Relaxed structures from a DFT study of S on C's site at the 30° Shockley partial in C (Fd-3m)

They can include metastable forms and reference structures, such as a clean host or a free molecule. Learned potentials proposed many of the starting structures, and made any amorphous part.

The defect in the dipole's cell (C575S), relaxed in r2SCAN:
576
Lattice="13.4648 -12.3769 0.6472 12.7765 12.3769 -0.4994 0 0 10.0687" pbc="T T T"
C 7.857 4.354 -0.156
C 7.857 5.916 -0.17
C 10.81 3.852 -0.054
C 16.614 4.385 -0.075
C 12.254 5.91 -0.053
C 16.607 5.914 -0.088
C 9.328 6.43 -0.107
C 18.054 6.429 -0.134
C 9.342 7.982 -0.09
C 9.399 1.782 -0.021
C 13.766 1.801 0.019
C 10.844 2.31 -0.013
C 15.199 2.323 -0.002
C 15.174 3.862 -0.04
C 12.264 4.368 -0.042
C 13.709 6.422 -0.05
C 13.718 7.962 -0.036
C 10.818 8.487 -0.043
C 15.169 8.471 -0.046
C 10.858 10.031 0.004
C 15.194 10.01 -0.011
C 12.331 10.546 0.028
C 8.114 -0.293 0.134
C 12.39 -0.262 0.092
C 16.675 -0.255 0.125
C 9.505 0.237 0.079
C 13.818 0.257 0.078
C 8.14 -1.855 0.205
C 16.82 -1.799 0.199
C 18.027 0.278 0.165
C 18.378 -4.372 0.324
C 6.735 -3.943 0.308
C 6.734 -2.457 0.3
C 5.279 -4.431 0.37
C 19.859 -3.857 0.406
C 19.857 -2.301 0.4
C 3.852 -1.86 0.465
C 21.376 -1.779 0.604
C 3.886 -0.282 0.557
C 2.506 0.25 0.62
C 2.63 1.815 0.739
C 25.88 -0.263 0.755
C 24.46 0.266 0.787
C 4.13 2.316 0.804
C 21.489 -0.224 0.854
C 4.161 3.862 0.866
C 21.662 2.38 0.973
C 21.678 3.905 0.995
C 5.643 4.357 0.982
C 20.221 1.886 1.096
C 8.606 3.842 1.143
C 18.783 4.403 1.1
C 18.781 5.926 1.098
C 7.123 6.438 1.055
C 6.025 -0.438 1.2
C 7.182 1.744 1.157
C 8.636 2.294 1.19
C 17.355 2.349 1.217
C 12.998 3.855 1.228
C 17.341 3.881 1.174
C 10.068 4.365 1.182
C 14.444 4.373 1.217
C 10.061 5.913 1.17
C 14.435 5.909 1.205
C 11.525 6.425 1.2
C 15.882 6.424 1.183
C 11.538 7.969 1.216
C 15.888 7.955 1.192
C 13.001 8.48 1.232
C 11.651 0.251 1.34
C 15.95 0.261 1.349
C 11.587 1.795 1.272
C 15.926 1.812 1.265
C 13.028 2.314 1.265
C 13.037 10.023 1.273
C 14.494 10.537 1.275
C 11.75 -10.542 1.372
C 13.208 -10.028 1.379
C 13.24 -8.485 1.424
C 14.702 -7.975 1.445
C 13.23 -3.862 1.446
C 13.192 -2.321 1.417
C 10.285 -1.817 1.42
C 14.63 -1.804 1.415
C 10.223 -0.273 1.364
C 14.543 -0.257 1.362
C 18.846 -0.22 1.376
C 7.345 0.202 1.352
C 10.349 -7.963 1.46
C 10.351 -6.43 1.474
C 14.711 -6.432 1.467
C 11.799 -5.915 1.458
C 16.174 -5.922 1.502
C 11.785 -4.378 1.452
C 16.163 -4.376 1.496
C 8.884 -3.884 1.493
C 17.625 -3.857 1.541
C 8.859 -2.347 1.464
C 17.587 -2.311 1.501
C 6.008 -1.91 1.548
C 19.043 -1.766 1.539
C 20.191 0.417 1.453
C 19.118 -6.456 1.628
C 7.454 -5.94 1.552
C 7.449 -4.419 1.551
C 20.598 -4.378 1.701
C 4.556 -3.917 1.653
C 4.573 -2.394 1.668
C 22.08 -3.873 1.803
C 4.738 0.212 1.792
C 22.113 -2.325 1.857
C 23.615 -1.821 1.916
C 1.786 -0.271 1.858
C 0.368 0.258 1.891
C 23.739 -0.256 2.026
C 22.353 0.274 2.085
C 4.865 1.765 2.059
C 22.388 1.851 2.177
C 6.385 2.246 2.306
C 19.499 2.446 2.349
C 6.384 3.822 2.29
C 19.5 3.933 2.342
C 20.957 4.421 2.279
C 7.857 5.916 2.348
C 7.858 4.353 2.362
C 16.616 4.386 2.442
C 16.608 5.917 2.429
C 9.328 6.43 2.411
C 18.055 6.431 2.382
C 9.341 7.982 2.428
C 9.39 1.781 2.5
C 13.766 1.802 2.539
C 18.086 1.85 2.469
C 10.841 2.308 2.506
C 15.201 2.324 2.516
C 10.808 3.851 2.464
C 15.175 3.863 2.477
C 12.263 4.368 2.476
C 12.254 5.91 2.464
C 13.71 6.423 2.467
C 13.721 7.964 2.48
C 10.817 8.487 2.475
C 15.175 8.474 2.47
C 10.856 10.031 2.522
C 15.207 10.015 2.503
C 12.329 10.546 2.547
C 13.915 -10.55 2.623
C 12.392 -0.261 2.614
C 16.709 -0.246 2.62
C 9.465 0.239 2.61
C 13.816 0.256 2.6
C 18.107 0.283 2.577
C 11.048 -10.016 2.657
C 15.387 -10.036 2.652
C 11.07 -8.477 2.698
C 15.424 -8.493 2.705
C 12.521 -7.967 2.693
C 12.527 -6.427 2.712
C 9.627 -5.92 2.746
C 13.981 -5.915 2.72
C 9.616 -4.389 2.74
C 13.968 -4.374 2.715
C 11.054 -3.866 2.711
C 15.421 -3.86 2.732
C 11.022 -2.327 2.682
C 15.381 -2.318 2.698
C 8.117 -1.836 2.727
C 12.454 -1.806 2.663
C 16.826 -1.792 2.711
C 8.022 -0.302 2.662
C 16.899 -7.989 2.757
C 8.182 -6.439 2.786
C 16.91 -6.437 2.78
C 18.382 -5.927 2.849
C 18.379 -4.364 2.837
C 6.716 -3.9 2.829
C 6.701 -2.355 2.821
C 5.276 -4.421 2.887
C 19.857 -3.837 2.907
C 19.857 -2.267 2.89
C 3.887 -1.859 2.979
C 21.399 -1.78 3.107
C 3.992 -0.302 3.061
C 2.555 0.246 3.118
C 20.268 0.429 3.183
C 25.875 -0.263 3.279
C 21.588 -0.223 3.305
C 24.457 0.266 3.311
C 2.643 1.811 3.25
C 4.136 2.309 3.316
C 4.165 3.861 3.38
C 20.256 1.905 3.522
C 21.68 2.396 3.472
C 21.687 3.915 3.506
C 5.645 4.357 3.498
C 18.784 4.417 3.626
C 18.78 5.934 3.622
C 7.121 6.445 3.569
C 7.16 1.737 3.684
C 8.629 2.288 3.71
C 17.368 2.346 3.728
C 8.602 3.839 3.661
C 12.998 3.856 3.745
C 17.346 3.884 3.691
C 10.067 4.363 3.699
C 14.444 4.373 3.734
C 10.061 5.911 3.687
C 14.434 5.91 3.722
C 11.526 6.424 3.717
C 15.881 6.425 3.7
C 11.54 7.968 3.732
C 15.886 7.954 3.71
C 13.003 8.479 3.748
C 18.967 -0.202 3.79
C 11.589 1.796 3.788
C 15.94 1.814 3.78
C 13.03 2.315 3.782
C 13.041 10.022 3.786
C 14.499 10.537 3.787
C 11.751 -10.542 3.891
C 13.208 -10.026 3.897
C 13.24 -8.484 3.942
C 13.196 -2.319 3.935
C 10.287 -1.816 3.933
C 14.637 -1.8 3.932
C 10.229 -0.271 3.873
C 14.565 -0.256 3.874
C 7.269 0.201 3.937
C 11.653 0.251 3.851
C 15.992 0.267 3.854
C 10.353 -7.957 3.976
C 14.703 -7.973 3.962
C 10.355 -6.426 3.991
C 14.713 -6.429 3.984
C 11.801 -5.912 3.975
C 16.178 -5.917 4.019
C 11.787 -4.375 3.97
C 16.168 -4.368 4.013
C 8.886 -3.883 4.005
C 13.232 -3.859 3.964
C 8.861 -2.346 3.976
C 17.605 -2.294 4.012
C 19.078 -1.741 4.037
C 19.118 -6.452 4.143
C 7.455 -5.936 4.061
C 7.45 -4.417 4.058
C 17.635 -3.845 4.055
C 20.595 -4.362 4.214
C 4.552 -3.919 4.175
C 4.562 -2.4 4.205
C 5.983 -1.906 4.158
C 22.078 -3.867 4.32
C 22.111 -2.317 4.375
C 23.609 -1.817 4.435
C 1.801 -0.272 4.362
C 4.659 0.219 4.375
C 0.385 0.258 4.395
C 5.97 -0.434 4.523
C 23.711 -0.251 4.552
C 22.278 0.295 4.6
C 4.844 1.775 4.588
C 22.368 1.856 4.692
C 6.377 2.259 4.826
C 19.538 2.368 4.848
C 6.381 3.827 4.808
C 20.964 4.42 4.794
C 19.52 3.905 4.85
C 7.857 4.355 4.878
C 7.857 5.918 4.862
C 16.607 5.918 4.944
C 9.329 6.43 4.926
C 18.053 6.435 4.899
C 9.344 7.981 4.942
C 9.399 1.783 5.014
C 18.117 1.844 4.971
C 10.844 2.31 5.022
C 15.206 2.324 5.029
C 10.81 3.853 4.981
C 15.176 3.864 4.992
C 12.264 4.369 4.993
C 16.616 4.391 4.955
C 12.255 5.91 4.982
C 13.709 6.423 4.985
C 13.719 7.962 4.998
C 10.82 8.486 4.989
C 15.169 8.472 4.988
C 10.864 10.028 5.034
C 15.194 10.01 5.023
C 13.923 -10.549 5.136
C 12.394 -0.261 5.128
C 16.767 -0.239 5.113
C 9.505 0.237 5.114
C 13.826 0.258 5.112
C 18.212 0.306 5.053
C 13.77 1.802 5.053
C 12.337 10.545 5.059
C 11.045 -10.018 5.174
C 15.393 -10.036 5.165
C 11.07 -8.476 5.215
C 15.427 -8.492 5.219
C 12.522 -7.966 5.21
C 12.529 -6.425 5.229
C 13.984 -5.913 5.237
C 13.972 -4.37 5.232
C 11.054 -3.864 5.228
C 15.427 -3.854 5.248
C 11.021 -2.324 5.199
C 15.393 -2.31 5.212
C 8.14 -1.854 5.24
C 12.456 -1.804 5.18
C 16.845 -1.782 5.222
C 8.114 -0.293 5.169
C 16.901 -7.989 5.273
C 8.182 -6.434 5.302
C 16.913 -6.435 5.295
C 9.627 -5.917 5.263
C 9.614 -4.385 5.257
C 6.735 -3.942 5.342
C 6.734 -2.455 5.335
C 18.384 -5.923 5.365
C 5.279 -4.428 5.404
C 18.382 -4.357 5.353
C 19.857 -3.826 5.424
C 19.859 -2.245 5.411
C 3.852 -1.86 5.499
C 21.389 -1.769 5.628
C 3.886 -0.282 5.592
C 2.507 0.251 5.654
C 25.895 -0.263 5.782
C 24.487 0.266 5.81
C 2.631 1.816 5.773
C 4.13 2.317 5.838
C 21.55 -0.216 5.85
C 4.162 3.864 5.9
C 21.684 2.397 5.998
C 21.69 3.918 6.025
C 5.644 4.359 6.016
C 20.243 1.928 6.093
C 18.787 4.421 6.132
C 18.781 5.936 6.133
C 7.123 6.444 6.084
C 6.025 -0.437 6.235
C 7.181 1.745 6.191
C 8.636 2.295 6.225
C 17.371 2.365 6.229
C 8.606 3.843 6.177
C 17.347 3.891 6.197
C 10.068 4.366 6.216
C 10.061 5.913 6.204
C 14.435 5.91 6.239
C 11.526 6.425 6.234
C 15.883 6.424 6.218
C 15.888 7.955 6.226
C 11.589 1.796 6.306
C 15.946 1.819 6.289
C 13.031 2.315 6.298
C 12.999 3.856 6.262
C 14.445 4.373 6.251
C 11.539 7.969 6.251
C 13.002 8.48 6.267
C 13.038 10.023 6.307
C 14.495 10.538 6.31
C 11.764 -10.539 6.401
C 13.215 -10.025 6.41
C 14.646 -1.796 6.446
C 10.224 -0.272 6.399
C 14.578 -0.253 6.381
C 18.908 -0.179 6.352
C 7.345 0.202 6.387
C 11.654 0.252 6.374
C 16.011 0.274 6.358
C 20.269 0.458 6.419
C 13.244 -8.482 6.458
C 10.356 -7.954 6.493
C 14.705 -7.972 6.479
C 10.357 -6.424 6.508
C 14.715 -6.427 6.501
C 11.803 -5.91 6.492
C 16.179 -5.916 6.536
C 11.789 -4.373 6.486
C 16.171 -4.366 6.53
C 8.886 -3.882 6.528
C 13.236 -3.857 6.48
C 8.86 -2.345 6.499
C 13.201 -2.316 6.45
C 17.608 -2.289 6.532
C 10.286 -1.815 6.455
C 7.456 -5.934 6.586
C 7.45 -4.416 6.586
C 17.636 -3.843 6.573
C 6.008 -1.91 6.582
C 19.064 -1.735 6.569
C 19.119 -6.451 6.66
C 20.6 -4.367 6.726
C 4.556 -3.916 6.688
C 4.572 -2.393 6.704
C 22.084 -3.87 6.832
C 4.738 0.213 6.827
C 22.123 -2.325 6.885
C 23.629 -1.822 6.944
C 1.788 -0.271 6.894
C 0.372 0.259 6.926
C 23.783 -0.257 7.042
C 22.425 0.273 7.08
C 4.865 1.765 7.093
C 22.419 1.861 7.197
C 6.385 2.247 7.34
C 6.384 3.823 7.324
C 20.964 4.429 7.311
C 19.515 2.463 7.354
C 19.507 3.944 7.369
C 7.858 4.354 7.395
C 7.857 5.918 7.38
C 9.328 6.431 7.445
C 18.056 6.431 7.418
C 18.12 0.374 7.544
C 9.391 1.781 7.534
C 18.091 1.884 7.481
C 10.842 2.308 7.54
C 15.207 2.324 7.545
C 10.809 3.851 7.498
C 15.178 3.863 7.509
C 12.263 4.368 7.51
C 16.618 4.385 7.474
C 12.254 5.91 7.499
C 16.609 5.916 7.463
C 13.71 6.423 7.502
C 9.342 7.984 7.462
C 13.72 7.964 7.515
C 10.817 8.488 7.51
C 15.174 8.474 7.505
C 15.206 10.015 7.539
C 12.401 -0.26 7.641
C 9.466 0.239 7.644
C 13.831 0.258 7.625
C 13.773 1.802 7.568
C 10.858 10.032 7.557
C 12.329 10.546 7.583
C 13.918 -10.549 7.658
C 11.065 -10.009 7.685
C 15.389 -10.035 7.686
C 11.078 -8.471 7.73
C 15.425 -8.492 7.739
C 12.526 -7.963 7.727
C 12.531 -6.424 7.746
C 13.973 -4.369 7.749
C 11.056 -3.864 7.745
C 11.024 -2.325 7.715
C 15.395 -2.307 7.732
C 12.459 -1.804 7.695
C 16.852 -1.775 7.746
C 8.023 -0.302 7.697
C 16.745 -0.223 7.654
C 16.9 -7.988 7.791
C 8.185 -6.435 7.82
C 16.912 -6.436 7.813
C 9.63 -5.916 7.78
C 13.985 -5.912 7.754
C 9.617 -4.386 7.774
C 15.428 -3.853 7.766
C 8.118 -1.836 7.762
C 18.383 -5.925 7.882
C 5.277 -4.421 7.923
C 18.383 -4.361 7.87
C 6.716 -3.9 7.864
C 19.866 -3.842 7.937
C 6.701 -2.355 7.856
C 19.879 -2.277 7.926
C 20.446 0.456 7.932
C 3.886 -1.859 8.014
C 21.425 -1.781 8.135
C 3.991 -0.302 8.097
C 2.553 0.246 8.154
C 25.877 -0.262 8.319
C 21.666 -0.222 8.278
C 24.461 0.268 8.347
C 2.642 1.811 8.285
C 4.135 2.309 8.351
C 4.164 3.86 8.414
C 20.297 1.904 8.484
C 21.7 2.405 8.494
C 21.695 3.919 8.537
C 5.645 4.356 8.531
C 7.122 6.442 8.604
C 7.16 1.737 8.718
C 8.629 2.289 8.744
C 8.602 3.839 8.695
C 17.344 3.88 8.729
C 10.067 4.363 8.733
C 18.786 4.406 8.66
C 10.061 5.912 8.722
C 18.781 5.928 8.659
C 15.882 6.422 8.735
C 15.886 7.953 8.745
C 11.59 1.796 8.82
C 15.934 1.815 8.814
C 13.031 2.314 8.814
C 17.359 2.344 8.766
C 12.999 3.855 8.778
C 14.445 4.372 8.768
C 14.435 5.909 8.756
C 11.525 6.424 8.751
C 11.539 7.969 8.768
C 13.002 8.48 8.783
C 13.039 10.022 8.822
C 14.497 10.537 8.823
C 11.753 -10.541 8.926
C 13.209 -10.026 8.933
C 10.231 -0.271 8.905
C 14.564 -0.255 8.902
C 11.656 0.252 8.882
C 15.985 0.271 8.89
C 13.241 -8.483 8.977
C 10.358 -7.953 9.01
C 14.703 -7.973 8.997
C 10.357 -6.424 9.025
C 14.713 -6.43 9.019
C 11.802 -5.911 9.01
C 11.788 -4.375 9.004
C 16.166 -4.372 9.047
C 8.886 -3.884 9.039
C 13.233 -3.859 8.997
C 8.861 -2.346 9.01
C 13.197 -2.318 8.966
C 10.287 -1.816 8.966
C 14.638 -1.8 8.964
S 19.207 -0.126 9.018
C 7.269 0.201 8.971
C 7.456 -5.939 9.097
C 16.176 -5.92 9.053
C 7.45 -4.419 9.093
C 17.631 -3.855 9.093
C 17.604 -2.304 9.056
C 19.112 -1.856 9.13
C 19.118 -6.454 9.177
C 4.552 -3.92 9.21
C 4.562 -2.401 9.24
C 5.983 -1.907 9.193
C 20.598 -4.371 9.252
C 22.079 -3.868 9.357
C 22.113 -2.316 9.413
C 1.797 -0.272 9.4
C 4.659 0.219 9.41
C 0.379 0.258 9.434
C 23.605 -1.815 9.474
C 5.97 -0.434 9.558
C 23.695 -0.249 9.595
C 22.252 0.301 9.637
C 4.843 1.774 9.622
C 22.356 1.854 9.729
C 6.381 3.826 9.843
C 20.959 4.405 9.828
C 6.377 2.258 9.86
C 19.527 2.306 9.886
C 19.517 3.873 9.883
C 18.072 1.824 10.035
C 13.919 -10.55 10.173
C 11.038 -10.02 10.211
C 15.39 -10.037 10.201
C 12.52 -7.968 10.246
C 11.019 -2.326 10.232
C 15.379 -2.323 10.249
C 12.454 -1.806 10.213
C 11.066 -8.479 10.251
C 15.425 -8.494 10.254
C 16.899 -7.992 10.308
C 8.178 -6.443 10.337
C 12.526 -6.428 10.264
C 16.91 -6.44 10.33
C 9.625 -5.922 10.298
C 13.98 -5.917 10.272
C 9.613 -4.388 10.291
C 13.967 -4.376 10.266
C 11.053 -3.866 10.262
C 15.419 -3.862 10.283
C 18.38 -5.931 10.401
